DFT results

## YZr3Fe8 (R3m)
r2SCAN meta-GGA results
modulus of rigidity: 76.0 GPa
Young modulus: 190 GPa
ν: 0.25
density: 7.31 g/cm3
modulus of hydrostatic compression: 125 GPa
universal elastic anisotropy index: 0.08